First-principles data

GeSbSe2Br in R3m; r2SCAN+rVV10; formation energy from the elements: -0.31 eV/atom
ScMgSn2 in P4/mmm; r²SCAN; formation energy from the elements: -0.39 eV/atom
Lu2RuZn in Amm2; r²SCAN; formation energy from the elements: -0.38 eV/atom
K2Mo2O7 in P21/c; r²SCAN; formation energy from the elements: -2.23 eV/atom
Zr8Zn in P-62m; r2SCAN+rVV10; formation energy from the elements: 0.04 eV/atom
Cs2SiP2 in Ibam; r2SCAN+rVV10; formation energy from the elements: -0.64 eV/atom
RbBiCl3F in Pmma; r2SCAN+rVV10; formation energy from the elements: -1.91 eV/atom
RbGeBr3 in Cc; r2SCAN+rVV10; formation energy from the elements: -1.18 eV/atom
LaNiF6 in P-1; r2SCAN+U; formation energy from the elements: -3.15 eV/atom
TeI in R-3m; r²SCAN; formation energy from the elements: -0.04 eV/atom; vs expt.: TeI (α, P-1): formation enthalpy -7.91 kJ/mol (298.15 K, e.m.f.)
Ca(ClO2)2 in C2; r²SCAN; formation energy from the elements: -0.79 eV/atom; vs expt.: Ca(ClO2)2 (phase not stated): formation enthalpy -162.1 kcal/mol (298 K)
Li2HgAl in P4/mmm; GGA-PBEsol; formation energy from the elements: -0.25 eV/atom
HfRu2Si2 in I4/mmm; r²SCAN; formation energy from the elements: -0.78 eV/atom
ZrTi2O2 in Cmmm; r²SCAN; formation energy from the elements: -2.32 eV/atom
KNa2AuO2 in Pnnm; r²SCAN; formation energy from the elements: -1.21 eV/atom
AcBiF6 in Pm-3; r²SCAN; formation energy from the elements: -3.44 eV/atom